Calculated properties

Calculations on the reaction [C4H10N]* + Hf(NMe2)4 → NMe2* + [C4H10N]Hf(NMe2)3 (Hf(NMe2)4 = tetrakis(dimethylamido)hafnium) at a full inhibitor layer of butylamine (bound by BuNH2 → C4H10N* + ½ H2; 6.1 per nm²), less one molecule per cell, on bare Cu(111) (1.48 nm² cell) with r²SCAN+rVV10 (remark: an inhibitor lifts off the surface, over an unknown barrier; includes a rearrangement of the surface) yield a Bader charge of the reacting Cu atom at the transition state of -0.04 e and a Bader charge of the reacting Hf atom at the transition state of 2.44 e.